{"compound": "CrB-type ScGa", "system": "(110) facet, outermost layer Ga, subsurface Sc", "method": "r2SCAN", "perpendicular relaxation of the outermost gallium atoms away from the slab's central plane [angstrom]": -0.34}
{"compound": "Cu2BeSiS4", "space_group": "I-42m, no. 121", "system": "(101) facet, outermost layer a half-occupied layer of Be, subsurface S, from the bulk band edges", "method": "HSE06", "electron affinity χ [eV]": 3.66}
{"compound": "SrCuSbOSe2", "space_group": "P2_1/m, no. 11", "system": "substitutional Mg impurity at the Cu site", "method": "r2SCAN with HSE06 band edges", "transition level (−1/+1) above E_v [eV]": 1.49, "transition level (−1/+1) below E_c [eV]": 0.37}
{"compound": "Ag3InGa2Se6", "space_group": "I-4, no. 82", "system": "Se monovacancy, site 8g at 0.23 0.26 0.12", "method": "r2SCAN+rVV10 with HSE06 band edges", "remark": "further charges may be stable", "number of unpaired electrons in the +2 charge state": 0.00, "number of unpaired electrons in the 0 charge state": 0.00, "number of unpaired electrons in the -1 charge state": 1}
{"compound": "zinc-blende InP", "space_group": "F-43m, no. 216", "system": "substitutional S impurity at the P site neighboring a substitutional O impurity at the P site", "method": "HSE06", "remark": "the host may rearrange around O_P–S_P(0); shallow levels aren't counted", "lowest stable charge state [e]": 0}
{"compound": "LaAsTe", "space_group": "Pnma", "system": "(001) surface, ending in LaTe over As", "method": "r2SCAN+rVV10", "γ_surf [J/m2]": 1.01}
{"compound": "RuAsTe", "space_group": "P2_1/c, no. 14", "system": "(001) facet, outermost layer Te, subsurface As", "method": "r2SCAN", "γ_surf [J/m2]": 1.12}
{"compound": "Sr2Ag2Sn", "space_group": "C2/c, no. 15", "system": "(110) facet, outermost layer a half-occupied layer of Sr, subsurface Ag", "method": "r2SCAN", "perpendicular relaxation of the outermost strontium atoms away from the slab's central plane [angstrom]": -0.14}
{"compound": "NdFe4Al8", "space_group": "I4/mmm, no. 139", "system": "(110) facet, outermost layer a half-occupied layer of Al, subsurface 2 Al and 2 Fe", "method": "r2SCAN", "workfunction [eV]": 4.21}
{"compound": "1:2 ordered perovskite Ba3MgTa2O9", "system": "substitutional Ti impurity at the Ta site, in the growth that favours it most", "method": "r2SCAN with HSE06 band edges", "formation energy at the VBM for charge state +1 [eV]": 0.31, "formation energy at the VBM for charge state 0 [eV]": 0.95, "formation energy at the VBM for charge state -1 [eV]": 1.92}
{"compound": "Rb2PdF6", "space_group": "Fm-3m, no. 225", "system": "F monovacancy", "method": "r2SCAN with HSE06 band edges", "number of unpaired electrons in the +1 charge state": 0.00, "number of unpaired electrons in the 0 charge state": 1, "number of unpaired electrons in the -1 charge state": 0.00}
{"compound": "Ho2Al", "space_group": "Pnma, no. 62", "system": "(101) facet, outermost layer Al, subsurface Ho and 2 Ho", "method": "r2SCAN", "perpendicular relaxation of the outermost aluminum atoms away from the slab's central plane [angstrom]": -0.46}
{"compound": "BaPt4Si4", "space_group": "I4/m, no. 87", "system": "(100) facet, outermost layer a half-occupied layer of Ba, subsurface 2 Si", "method": "r2SCAN", "mean tensile surface stress (τ_11 + τ_22)/2 [N/m]": 1.4}
{"compound": "K2ZrGe2O7", "space_group": "C2/c", "system": "Ge on Zr's site, in the growth that favours it most", "method": "r2SCAN with HSE06 band edges", "remark": "further charges may be stable", "formation energy at the VBM for charge state +2 [eV]": -0.23, "formation energy at the VBM for charge state +1 [eV]": -0.74, "formation energy at the VBM for charge state 0 [eV]": 0.76}
{"compound": "Hg2CdS3", "space_group": "Cmc21", "system": "(110) surface, ending in Hg2S2 over HgCdS2, from the bulk band edges", "method": "r2SCAN+rVV10", "IP [eV]": 5.31}
{"compound": "MgS2O7", "space_group": "P-1, no. 2", "system": "substitutional C impurity at the O site, site 2i at 0.22 0.52 0.86", "method": "HSE06", "double acceptor level (−2/−1) above E_v [eV]": 6.34, "double acceptor level (−2/−1) below E_c [eV]": 1.52}
{"compound": "Mg5(BO3)3F", "space_group": "Pnma, no. 62", "system": "substitutional Cl impurity at the O site, site 8d at 0.01 0.14 0.81", "method": "r2SCAN with HSE06 band edges", "transition level (−1/+1) above E_v [eV]": 5.11, "transition level (−1/+1) below E_c [eV]": 2.15}
{"compound": "Pd2Si", "space_group": "P-62m", "system": "dilute Sb solute", "method": "r2SCAN", "remark": "it replaces Si; with a chemical potential of -1.28 eV for the replaced atom", "enthalpy of solution from the pure element [eV]": -0.56}
{"compound": "CsCu2Br3", "space_group": "Cmcm, no. 63", "system": "(010) facet, outermost layer Cs, subsurface Br, from the bulk band edges", "method": "r2SCAN+rVV10", "electron affinity χ [eV]": 2.55}
{"compound": "AgZnPO4", "space_group": "P21/c", "system": "Zn vacancy", "method": "HSE06", "remark": "further charges may be stable", "double acceptor level (−2/−1) above E_v [eV]": 1.57, "double acceptor level (−2/−1) below E_c [eV]": 2.02}
{"compound": "InAlN2", "space_group": "Pmc21", "system": "N on Al's site", "method": "r2SCAN with HSE06 band edges", "donor level (0/+1) above E_v [eV]": 1.48, "donor level (0/+1) below E_c [eV]": 1.02, "transition level (−2/0) above E_v [eV]": 2.44, "transition level (−2/0) below E_c [eV]": 0.07}
{"compound": "bismuthinite (Bi2S3)", "space_group": "Pnma, no. 62", "system": "S self-interstitial", "method": "r2SCAN+rVV10 with HSE06 band edges", "transition level (+2/+4) above E_v [eV]": 0.64, "transition level (+2/+4) below E_c [eV]": 1.35, "transition level (0/+2) above E_v [eV]": 0.85, "transition level (0/+2) below E_c [eV]": 1.13, "transition level (−2/0) above E_v [eV]": 1.71, "transition level (−2/0) below E_c [eV]": 0.28}
{"compound": "Pb2O3", "space_group": "P2_1/c, no. 14", "system": "O_Pb + Pb_O antisite pair, charge: 0", "method": "r2SCAN", "remark": "ends as another defect, in which an exchanged atom lies far from the site that it was given", "antisite pair formation energy (nearby sites) [eV]": 6.45}
{"compound": "delafossite CuAlO2", "space_group": "R-3m, no. 166", "system": "(11-20) facet, outermost layer CuAlO2, subsurface CuAlO2, from the bulk band edges", "method": "r2SCAN", "electron affinity χ [eV]": 2.41}
{"compound": "Tl3VSe4", "space_group": "I-43m, no. 217", "system": "(110) facet, outermost layer a half-occupied layer of Tl, subsurface Se", "method": "r2SCAN+rVV10", "perpendicular relaxation of the outermost thallium atoms away from the slab's central plane [angstrom]": -0.44}
{"compound": "Ni7PdSi8", "space_group": "P-1, no. 2", "system": "neutral Ni monovacancy, site 2i at 0.47 0.16 0.62, Ni-rich", "method": "r2SCAN", "ΔE_f without atomic relaxation [eV]": 2.33, "change in net magnetisation [μ_B]": 0.0}
{"compound": "CaMgSnO4", "space_group": "Imma, no. 74", "system": "(001) facet, outermost layer Sn2O4, subsurface Ca and, on the other side, outermost layer Ca, subsurface 2 O", "method": "r2SCAN", "average surface energy [J/m2]": 1.11, "energy of occupied surface states above the valence band maximum [eV]": 0.17, "energy of the lowest unoccupied surface state below the CBM [eV]": 0.59, "mean surface stress (f_xx + f_yy)/2 (tension positive) [N/m]": 2.0}
{"compound": "KSb2Se4", "space_group": "P-1, no. 2", "system": "(10-1) facet, outermost layer K, subsurface Se, from the bulk band edges", "method": "HSE06", "IP [eV]": 4.42}
{"compound": "C20H28N8Na2NiO6", "space_group": "P-1", "method": "r2SCAN+rVV10", "calculated band gap of the monolayer [eV]": 2.98, "calculated smallest monolayer direct gap within a single spin channel [eV]": 3.00}
{"compound": "Zr5Sn3S", "space_group": "P63/mcm", "system": "(10-10) surface, ending in Sn over Zr", "method": "r2SCAN", "perpendicular relaxation of the outermost tin atoms away from the slab's central plane [angstrom]": 0.08}
{"compound": "CdAl4Sb4S", "space_group": "R3m, no. 160", "system": "substitutional Fe impurity at the Al site, site 3a at 0 0 0.39", "method": "r2SCAN+rVV10 with HSE06 band edges", "zero-phonon line energy E_ZPL for capture of an electron by the defect with charge 0 [eV]": 0.76, "d_FC (electron capture, initial charge state 0) [eV]": 0.13, "mean phonon energy E_ph for capture of an electron by the 0 charge state [meV]": 36, "Huang–Rhys factor S (lower bound, electron capture, q = 0)": 3.7, "classical barrier for nonradiative electron capture in the 0 charge state [eV]": 0.76, "peak emission energy E_em for electron capture at charge 0 (if radiative) [eV]": 0.63}
{"compound": "monoclinic HfO2", "system": "N interstitial neighboring a substitutional Sn impurity at the Hf site", "method": "HSE06", "acceptor level (−1/0) above E_v [eV]": 2.52, "acceptor level (−1/0) below E_c [eV]": 3.16, "transition level (−3/−1) above E_v [eV]": 3.83, "transition level (−3/−1) below E_c [eV]": 1.85}